Simulation summary

- RuCp2 adsorbed on Co(0001), with a full layer of H in fcc hollows, coverage 1.19 per nm², intact: r²SCAN+rVV10 net Bader charge on the adsorbate 0.02 e, work function change on adsorption -0.41 eV, magnitude of the adsorbate's Hirshfeld spin moment 0.01 μB
- 4H-SiC [P6<sub>3</sub>mc], Mg–Mg defect pair (Mg<sub>Si</sub>–Mg<sub>Si</sub>), 4H polytype, charge -1, C1 but nearly Cs symmetry, atom: the defect's Mg, with 4 C as neighbours: r2SCAN (remark: the ground state's spin is unsure; a nearby empty level may soften the modes too much) on-site force constant (stiffest axis, with all other atoms held) 13.9 eV/Å², on-site force constant (middle axis, with all other atoms held) 11.5 eV/Å², on-site force constant (softest axis, with all other atoms held) 10.5 eV/Å²
- amorphous In-Ga-Zn oxide (In:Ga:Zn = 3:1:1), O atom (bonded to 2 In and 2 Zn at 1.94 to 2.36 Å), defect-free, quenched sample 4: r²SCAN with semicore states (remark: such values missed their lab check; a learned potential made the glass) quadrupole coupling C_Q of ¹⁷O -4.73 MHz
- sixth transition state in the aqueous cleavage of the Si-N bond of Si(NH2)2F-NHSiH3 (a cluster model of silicon nitride) by H3PO4, 6 further explicit waters, etchant at 1 mol/L, associative path; at this point: Si-N breaks: B3LYP-D4/C-PCM Si-N distance (bond to the leaving group) 3.010 Å, magnitude of the imaginary frequency 48 cm-1
- W-doped polar orthorhombic (Pca2_1) Hf<sub>0.5</sub>Zr<sub>0.5</sub>O<sub>2</sub> with W on 6.25% of the cation sites and compensating vacancies on 3.12% of the cation sites, no applied stress, one quasirandom Zr<sub>15</sub>Hf<sub>14</sub>W<sub>2</sub>O<sub>64</sub> supercell, single-domain homogeneous reversal, Pbcm-mediated, O crossing from one side of the cation planes to the other: r²SCAN+rVV10 (remark: this method missed its lab check; real films switch at far lower fields) intrinsic coercive field from the path's steepest slope (forward) 16.6 MV/cm, intrinsic coercive field from the path's steepest slope (backward) 20.9 MV/cm
- H(ads) on Ir(111) with 1.9 C5H4Et(ads) per nm² already present, cell cross-section 1.61 nm^2: RPBE//rev-vdW-DF2 (remark: the same calculation in rev-vdW-DF2 missed its lab check on clean surfaces) formation energy (against H2(g)) -0.62 eV
- thermal ALD of CoSi2 on Si-terminated CoSi2(111) from Co(acac)2, then SiCl4, then H2, doses: 10 Pa for 2 s then 100 Pa for 10 s then 100 Pa for 10 s, with 5 s purges, acac: acetylacetonate: a mean-field microkinetic model on optB88-vdW//rev-vdW-DF2 (worse than guessing on published processes) (remark: this model missed its lab check; growth from the precursor alone may be false; the model has no sink for the precursor's carbon, so any that stays limits growth; saturation is unsure, as dense layers rebuild the surface; no growth of CoSi2, with solid SiO2 favoured; that may be false, as this functional puts deposition too far uphill) net Co growth per cycle (100 °C) 0.00 atoms/nm², net Si growth per cycle (100 °C) 0.00 atoms/nm², net Co growth per cycle (200 °C) 0.00 atoms/nm², net Si growth per cycle (200 °C) 0.00 atoms/nm²
- gas-phase insertion Si(CH3)3(N(CH3)2) + SiH2 → CH3N(CH3)Si(CH3)2SiH2CH3: CCSD(T)//ωB97X-D3(BJ) (remark: the same calculation in ωB97M-V missed its lab check on activation energies) activation enthalpy at 298 K (from separated reactants, singlet path) 30.1 kJ/mol